Calculated properties

DFT-r2SCAN predicts that tetragonal Mg$_{2}$PdAl (No. 123) has an elastic modulus C$_{13}$ of 76.49 GPa, an elastic modulus C$_{33}$ of 109.9 GPa, an elastic modulus C$_{44}$ of 69.56 GPa and a VRH Poisson's ratio of 0.315.
DFT-HSE06 gives trigonal Sr$_{3}$Al$_{3}$Ge$_{2}$TaO$_{14}$ (No. 150) (remark: doubtful) a hole effective mass (harmonic mean over directions) of 2.854 m_e.
DFT-r2SCAN gives triclinic BaAg$_{2}$SiS$_{3}$Se (No. 1) an atomic volume of 24.0 Å³ per atom.
EAM (force field) gives tetragonal Co$_{7}$Pb (No. 139) an elastic modulus C$_{44}$ of 51.80 GPa, a VRH Poisson's ratio of 0.386, a polycrystalline longitudinal sound velocity of 4.556 km s⁻¹, a transverse acoustic velocity v$_{T}$ in polycrystalline form of 1.962 km s⁻¹ and a θ$_{D}$^el of 277.9 K.
DFT-HSE06 predicts that monoclinic In$_{3}$NAsSb (No. 8) (Cm order with 33% unlike pairs) has a calculated band gap of 0.00 eV.
DFT-PBEsol gives trigonal Li$_{2}$Ta$_{2}$SeS$_{3}$ (No. 156) a low-frequency dielectric constant of 14.7.
DFT-PBEsol predicts that tetragonal Zr$_{2}$Nb$_{2}$Ta$_{4}$SiGe$_{3}$ (No. 107) has an atomic volume of 17.4 Å³ per atom.
r²SCAN+D4 predicts that orthorhombic C$_{2}$Cl$_{3}$N (No. 36) (at 3 GPa) has an effective mass of electrons of 1.21 m_e.
DFT-HSE06 gives trigonal Pt$_{2}$NiCoAl$_{6}$ (No. 156) an atomic volume of 14.7 Å³ per atom.
DFT-r2SCAN predicts that Cd4ZnSTeSe3 (C2) (+2.4% uniaxial strain along [010], other dimensions held) has a ⟨d$_{NN}$⟩ of 2.611 angstrom, a minimum first-shell coordination distance d$_{min}$ of Cd of 2.579 angstrom and a d$_{max}$ from Cd to its first coordination shell of 2.817 angstrom.
DFT (LDA) gives hexagonal TaRe$_{3}$Se$_{6}$Te$_{2}$ (No. 187) a magnetic moment per atom of 0.00 Bohr magnetons per atom.
PET-OMAD-S (machine-learned potential) gives rhombohedral LiVSe$_{2}$ (No. 160) (remark: without LO-TO splitting) a top zone-centre optical mode of 365 cm⁻¹.
DFT (LDA) gives tetragonal Ba$_{2}$CaRuSe$_{6}$ (No. 87) an average DOS within approximately ±0.2 eV of the Fermi level of 0.774 states/eV per atom, a spin polarization near the Fermi level of -10.81 % and a largest local spin magnetic moment μ$_{spin}$ of 0.180 Bohr magnetons.
N12 gives orthorhombic Au$_{2}$CuAgIn$_{4}$Te$_{8}$ (No. 38) (+3% biaxial strain in the (001) plane) an atomic volume of 32.9 Å³ per atom.
DFT-PBEsol gives CuAl2-type iron distannide (-2.4% biaxial strain in the (001) plane) a lattice parameter a of 6.280 angstrom, a length of lattice vector c of 5.326 angstrom, a mass density of 9.274 g/cm³, a ⟨d$_{NN}$⟩ of 2.688 angstrom, a minimum first-shell coordination distance d$_{min}$ of Sn of 2.701 angstrom and a d$_{max}$ from Sn to its first coordination shell of 3.362 angstrom. In experiments on unstrained FeSn2 (CuAl2 type (C16), I4/mcm), a = 6.52, c = 5.31 Å.
DFT-r2SCAN gives LiYbAg2Sb2 (P-3m1) (+1.5% biaxial strain in the (0001) plane) an atomic volume of 22.6 Å³ per atom.
DFT-PBEsol gives Ta4RuFe3 (P4/mmm) (remark: without LO-TO splitting) a top zone-centre optical mode of 220 cm⁻¹.
HISS gives tetragonal Ca$_{2}$SnPbAsP (No. 99) (+3% biaxial strain in the (001) plane, other dimensions held) an average DOS within approximately ±0.2 eV of the Fermi level of 0.212 states/eV per atom, an energy difference ΔE with respect to the unstrained lattice of 18.26 meV per atom and a mean in-plane stress (negative in compression) of 3.282 GPa.
DFT-HSE06 gives trigonal Cr$_{4}$HfSe$_{8}$ (No. 164) a magnetic moment per atom of 0.92 Bohr magnetons per atom.
DFT-r2SCAN predicts that SrZrSbPO8 (Cm) (remark: doubtful) has a hole effective mass (harmonic mean over directions) of 4.270 m_e.
DFT (LDA) predicts that monoclinic InSe (C2/m) (remark: doubtful: it includes the strain energy of another functional's geometry) has an energy per atom referenced to the P63/mmc structure of 7.39 meV per atom.
DFT-r2SCAN gives tetragonal CaSrTi$_{2}$O$_{6}$ (No. 121) (at 4 GPa) a lattice parameter a of 5.401 angstrom, a length of lattice vector c of 7.803 angstrom, a mass density of 4.661 g/cm³ and a ⟨d$_{NN}$⟩ of 2.055 angstrom.
DFT-PBEsol predicts that trigonal LaMnSbO$_{6}$ (No. 149) (-1% biaxial strain in the (0001) plane) has an atomic volume of 13.0 Å³ per atom.
r²SCAN+rVV10 gives orthorhombic Au$_{9}$Li$_{2}$Cu (No. 65) a calculated band gap of 0.00 eV.
DFT-PBEsol gives cubic Sc$_{3}$Al (No. 221) (on the lattice of Sc3Sn) a calculated band gap of 0.00 eV.
PET-MAD-S 1.6 (machine-learned potential) gives orthorhombic Sc$_{3}$SbIn$_{2}$F$_{14}$ (No. 44) (remark: without LO-TO splitting) a top zone-centre optical mode of 565 cm⁻¹.
optB88-vdW gives tetragonal Sc$_{2}$CdGa$_{2}$ (No. 127) a calculated band gap of 0.00 eV.
LAK gives tetragonal Ca$_{2}$Pd$_{3}$AgGa$_{4}$ (No. 115) (+1% biaxial strain in the (001) plane) an average DOS within approximately ±0.2 eV of the Fermi level of 0.536 states/eV per atom.
DFT-PBEsol gives orthorhombic KCO$_{2}$H (No. 63) (-2% biaxial strain in the (100) plane) an effective mass of electrons of 2.27 m_e.
GFN1-xTB (tight binding) gives gamma-silicon nitride (No. 227) (+3% biaxial strain in the (111) plane) an energy difference ΔE with respect to the unstrained lattice of 27.52 meV per atom and a mean in-plane stress (negative in compression) of 15.45 GPa.
HSE03 predicts that monoclinic VSn$_{2}$PtS$_{8}$ (No. 10) (remark: doubtful: the run may have ended in a false, metastable or unconverged electronic or spin state) has a calculated band gap of 0.00 eV.
DFT-HSE06 gives orthorhombic MgHg$_{2}$Zn$_{3}$Te$_{6}$ (No. 25) an effective mass of electrons of 0.10 m_e.